First-principles data

compound  space group  system  experiment  method  remark  elastic constant C<sub>44</sub> [GPa]  Poisson's ratio (Voigt–Reuss–Hill average)  speed of sound (longitudinal, polycrystalline) [km s⁻¹]  polycrystalline transverse sound velocity [km s⁻¹]  θ<sub>D</sub> from elastic constants [K]
Zr<sub>2</sub>BiAs (zirconium bismuth arsenide)  R-3m  -  -  PET-MAD-S 1.6 (machine-learned potential)  -  60.88  0.299  4.266  2.285  266.1
A-type Y<sub>2</sub>O<sub>3</sub>  P-3m1  -  Y2O3 (Ia-3): Poisson's ratio = 0.3; Y2O3 (cubic, Ia-3): longitudinal speed of sound = 6.66 km/s (polycrystal, 298 K, resonance), transverse speed of sound = 3.609 km/s (polycrystal, 298 K, resonance), Debye temperature = 465 K (single crystal)  SevenNet-0 (machine-learned potential)  -  64.96  0.379  5.954  2.633  367.8
Nb<sub>2</sub>AuAl<sub>3</sub> intermetallic  R-3m  lattice parameters set to Nb<sub>2</sub>NiAl<sub>3</sub> values  -  HSE06  -  150.5  0.239  7.007  4.105  552.7
ScPt<sub>2</sub>Ag intermetallic  P4/mmm  -  -  PET-MAD-S 1.6 (machine-learned potential)  -  75.59  0.312  4.187  2.190  287.2
HgAt<sub>2</sub>  I-42d  -  -  PET-MAD-S 1.6 (machine-learned potential)  -  6.18  0.350  1.427  0.685  64.64
CuIn<sub>2</sub>PSe<sub>2</sub>  I-4m2  -  -  PBEsol  -  34.38  0.326  4.242  2.156  247.6
Mg<sub>3</sub>Ga<sub>2</sub>O<sub>6</sub> (magnesium gallium oxide)  R3m  -  -  SevenNet-l3i5 (machine-learned potential)  -  49.94  0.350  7.046  3.381  501.9
YSc2P3  I4/mmm  -  -  PET-OMAD-S (machine-learned potential)  -  40.78  0.252  6.779  3.903  479.4
Lu<sub>4</sub>AuCu<sub>2</sub>Ga intermetallic  R-3m  lattice parameters set to Sc<sub>4</sub>AuCu<sub>2</sub>Ga values  -  MACE-MPA-0 (machine-learned potential)  -  48.58  0.319  4.066  2.094  264.6
Pd<sub>8</sub>Cu intermetallic  I4/mmm  -  -  MACE-MPA-0 (machine-learned potential)  -  76.98  0.348  4.325  2.086  282.1
BiTl<sub>2</sub>FeO<sub>6</sub> (bismuth thallium iron oxide)  R3  -  -  MACE-MPA-0 (machine-learned potential)  not the ground state  31.37  0.370  4.162  1.889  261.3
MgLaNi<sub>2</sub>As<sub>2</sub> (magnesium lanthanum nickel arsenide)  P-3m1  -  -  PET-OMat-S (machine-learned potential)  -  52.80  0.277  4.996  2.776  354.9
SrRu<sub>2</sub>O<sub>6</sub> (strontium ruthenium oxide)  P6<sub>3</sub>/mcm  -  -  N12  -  27.83  0.340  5.330  2.624  367.9
Sc<sub>2</sub>MnRh<sub>3</sub> intermetallic  P-3m1  -  -  PET-OMat-S (machine-learned potential)  -  60.94  0.295  5.279  2.846  376.1
YPd<sub>5</sub>Se (yttrium palladium selenide)  P4/mmm  -  -  MACE-MPA-0 (machine-learned potential)  -  36.04  0.359  4.158  1.951  250.3
CaCu<sub>2</sub>Al intermetallic  P6<sub>3</sub>/mmc  -  -  PET-OMAD-S (machine-learned potential)  -  16.64  0.259  4.656  2.654  330.9